Calculated properties

| Formula | Symmetry | Case | Functional | Remark | Result |
|---|---|---|---|---|---|
| quartz (SiO2) | P3221, trigonal | F-for-O substitution next to an O vacancy defect, net charge +1 e | DFT-r2SCAN | - | Bader charge of Si (one atom 0.8 Å from the defect's centre) 2.06 e; Bader charge of O (one atom 2.0 Å from the defect's centre) -1.61 e; Bader charge of O (one atom 2.2 Å from the defect's centre) -1.60 e; Bader charge of Si (one atom 2.2 Å from the defect's centre) 2.81 e; Bader charge of O (one atom 2.6 Å from the defect's centre) -1.62 e; Bader charge of Si (one atom 2.8 Å from the defect's centre) 3.23 e |
| the gas-phase dissociation RhCp(CO)(PMe3)⁻ → RhCp(PMe3)⁻ + CO | - | - | ωB97M-V//ωB97X-D3(BJ) | not checked against measurements; far from the other functionals; the ion is at best metastable; a dipole-bound anion wouldn't show in this basis | dissociation energy at 0 K 1.48 eV |